Computed values

Crystal, Space group, Theory, "Near-Fermi-level density of states (DOS, window half-width ≈ 0.2 eV) [states/eV per atom]"
Ca2HfZrAs4, "P2/m, #10", MS-PBEl, 0.133